Compound, Case, Functional, Remark, Average initial-state O 1s core-level binding energy shift relative to the same atoms in the defect-free structure [eV]
a-InGaZnO (In:Ga:Zn = 2:1:1), "11 non-hydroxyl O atoms (those within 4 Å of the defect) at interstitial H (charge -1; as a hydroxyl; nearest metals Ga at 2.4 Å, Zn at 2.6 Å, Ga at 2.6 Å, Ga at 2.6 Å and In at 2.9 Å)", r2SCAN meta-GGA, "not checked against measurements; a learned potential made the glass; the structure isn't a minimum in HSE06; metals trap two of the electrons, and in HSE06 such forms are almost never as stable as charge +1; includes a lasting rearrangement of the glass; without the cell's charged background, about 0.2 eV higher per unit of positive charge", -0.08